Within HSE06 on r2SCAN geometries, an O atom (bonded to 2 In and 2 Zn; 2.34 Å from the defect) at interstitial H (charge -1; as H on metal; nearest metals Zn at 1.8 Å, In at 2.0 Å, In at 2.4 Å, Ga at 2.7 Å and Ga at 2.7 Å) in amorphous InGaZnO4 (cooled at 3 K/ps) (remark: such values missed their lab check; a learned potential made the glass; usually not the lowest form at this charge) is found to have a ¹⁷O quadrupolar coupling constant C_Q of 2.61 MHz.